According to RPBE, the (0001) surface of HfZr3C2 (R-3m) (slab: large) has an OH adsorption energy (RPBE) of -2.458 eV.
At the RPBE level, the (001) surface of YZn3 (Pnma) shows an OH adsorption energy (RPBE) of -1.50 eV, an E_ads(Cl) from RPBE of -2.27 eV and an E_ads(Cl) − E_ads(OH) (RPBE) of -0.774 eV.
According to RPBE, Zn9Cu2Ac (210) (I41/amd, No. 141) has an OH adsorption energy (RPBE) of -1.11 eV, an E_ads(Cl) from RPBE of -1.89 eV and an E_ads(Cl) − E_ads(OH) (RPBE) of -0.776 eV.
At the RPBE level, the (112) surface of La2In3Bi3 (Pmmm) shows an OH adsorption energy (RPBE) of -0.85 eV and an E_ads(H) − E_ads(OH) (RPBE) of 1.08 eV.